Calculations on the (001) surface plane of barium scandium oxide Ba3Sc2O7 (I4/mmm, tetragonal) (outermost layer O, subsurface Ba) with r²SCAN yield a surface relaxation Δz of the outer O atoms (relative to the slab center, outward positive) of -0.02 angstrom.
With r2SCAN with HSE06 band edges, we obtain for a magnesium vacancy defect (Vac_Mg) in orthoenstatite-type MgGeO3 (8c site (0.16, 0.12, 0.51), most favorable growth conditions for this defect) (remark: further charges may be stable) a formation energy E_f of the defect with charge +2 for a Fermi level at the top of the valence band of 3.23 eV, a formation energy E_f of the defect with charge +1 for a Fermi level at the top of the valence band of 4.34 eV, a formation energy E_f of the defect with charge 0 for a Fermi level at the top of the valence band of 4.82 eV, a formation energy E_f of the defect with charge -1 for a Fermi level at the top of the valence band of 5.69 eV and a formation energy E_f of the defect with charge -2 for a Fermi level at the top of the valence band of 8.14 eV.
Calculations on antisite hafnium on the calcium sublattice (Hf_Ca) in strontium calcium hafnium oxide Sr3CaHf4O12 (Pm, monoclinic) (at the chemical potential limit most favorable to the defect) with r2SCAN with HSE06 band edges yield a formation energy E_f of the defect with charge -4 for a Fermi level at the top of the valence band of 26.76 eV.
Calculations on the (211) surface plane of Ta-Ga compound Ta3Ga2 (P4/mbm, tetragonal) (outermost layer a half-occupied layer of Ta, subsurface Ta and 2 Ga) with r²SCAN yield a surface relaxation Δz of the outer Ta atoms (relative to the slab center, outward positive) of -0.46 angstrom.
With r²SCAN, we obtain for the (010) surface plane of barium fluoride Ba3F8 (Cm, monoclinic) (outermost layer a half-occupied layer of BaF2, subsurface F) a filled surface-state level above Ev of 0.21 eV, an energy of the lowest unoccupied surface state below the CBM of 0.20 eV and a direction-averaged surface stress (tensile positive) of 0.2 N/m.
Calculations on antisite mercury on the zinc sublattice (Hg_Zn) in mercury zinc sulfide Hg3ZnS4 (P-43m, cubic) (at the chemical potential limit most favorable to the defect) with r2SCAN+rVV10 with HSE06 band edges yield a defect formation enthalpy with the Fermi energy at midgap of 0.08 eV.
With r²SCAN, we obtain for a neutral niobium vacancy defect (Vac_Nb) in Nb4AlC3 MAX phase (4e site (0, 0, 0.16), under Nb-rich conditions) a formation energy E_f of 3.7 eV.
Calculations on the (010) surface plane of bismuth zirconium oxide BiZrO4 (P-1, triclinic) (outermost layer 2 O, subsurface Bi) with r²SCAN yield an energy of the lowest unoccupied surface state below the CBM of 0.21 eV and a direction-averaged surface stress (tensile positive) of 1.0 N/m.
Calculations on the magnesium–vacancy complex (Mg_Cu–Vac_Cu) in cuprite Cu2O with HSE (remark: shallow levels aren't counted) yield an equilibrium charge state over the whole gap of 0 e.
Calculations on the B1 Na1 O5 U1(101) surface (Pbcm, orthorhombic) (outermost layer 2 O (out of NaO3), subsurface O (out of OB), B (out of OB), NaO (out of NaO3) and U, from the bulk band edges) with HSE yield an EA of 4.1 eV.
Calculations on a substitutional vanadium impurity at the tantalum site in wolframite-type GaTaO4 with r2SCAN with HSE06 band edges (remark: further charges may be stable) yield an unpaired-electron count n_unp at a net charge of +4 of 0.00, an unpaired-electron count n_unp at a net charge of +3 of 1, an unpaired-electron count n_unp at a net charge of +2 of 0.00, an unpaired-electron count n_unp at a net charge of +1 of 1, an unpaired-electron count n_unp at a net charge of 0 of 0.00 and an unpaired-electron count n_unp at a net charge of -1 of 1.
With r²SCAN, we obtain for a neutral O vacancy in Bi4Ta2O11 (P-1) (site 2i at 0.09 0.61 0.12, O-rich) an unrelaxed defect formation energy of 3.66 eV and a change in total magnetization of 0.0 Bohr magnetons.
Calculations on the Nb2 P1 S10(010) surface (P21212, orthorhombic) (outermost layer S, subsurface 4 S, from the bulk band edges) with HSE yield an E_vac − E_VBM of 6.4 eV.
Calculations on the H2 K1 O2 P1(001) surface (C2/c, monoclinic) (outermost layer H, subsurface O) with r²SCAN yield a surface relaxation Δz of the outer H atoms (relative to the slab center, outward positive) of 0.15 angstrom.
With r²SCAN, we obtain for the As1 La1 S3(100) surface (Pna21, orthorhombic) (outermost layer S, subsurface S, from the bulk band edges) an E_vac − E_VBM of 5.6 eV.
Calculations on the (100) surface plane of barium aluminum oxide Ba3AlO (Pm-3m, cubic) (outermost layer Ba2O, subsurface BaAl) with r2SCAN+rVV10 yield a WF of 2.5 eV.